Computed values

Crystal & Case & Functional & Remark & log10 of the reaction probability at 250 °C \\
\hline
Ru(0001) surface covered by disordered RuO$_{2}$ with 3.8 OH/nm² (Ru native-oxide model) & reaction [C4H9S]* + Ru(EtCp)2 → EtCp* + [C4H9S]Ru(EtCp) (Ru(EtCp)2 = bis(ethylcyclopentadienyl)ruthenium) at a full inhibitor layer of butanethiol (bound by BuSH + OH* → C4H9S* + H2O; 3.8 per nm²), 10 Pa gas pressure, 1.57 nm² cell & transition-state theory on rev-vdW-DF2//r²SCAN+rVV10 & not checked against measurements; its electronic state is in doubt; no saddle was found; one patch of a glass that a learned potential made; the products lie above the transition state; with estimated vibrations & -31.4 \\